Calculated properties

Crystal  Symmetry  Case  Functional  Result
InGa3O6  Cm  -2% uniaxial strain along [001]  PBE  energy relative to the unstrained structure 1.680 meV/atom; σ (uniaxial, tension positive) -2.250 GPa
Ba2BiTaO6  No. 148  -1% biaxial strain in the (0001) plane  LDA  V/N 15.1 A^3/atom